Calculated properties

HfTa₂N in P4/nmm, compare: mixture
functional: PBEsol against the same mixture relaxed again
E(compound) − E(competing-phase mixture) in PBEsol: 41 meV atom⁻¹

NbNiB₃ in Cmcm, compare: mixture
functional: PBEsol against the same mixture relaxed again
E(compound) − E(competing-phase mixture) in PBEsol: 25 meV atom⁻¹

ScMnSi₂ in Pbam, compare: mixture
functional: PBEsol against the same mixture relaxed again
E(compound) − E(competing-phase mixture) in PBEsol: -8 meV atom⁻¹

SrAu₂Ga in Pnma, compare: mixture
functional: PBEsol against the same mixture relaxed again
E(compound) − E(competing-phase mixture) in PBEsol: 16 meV atom⁻¹

L21 ScAu₂Al, compare: mixture
functional: PBEsol against the same mixture relaxed again
E(compound) − E(competing-phase mixture) in PBEsol: 1 meV atom⁻¹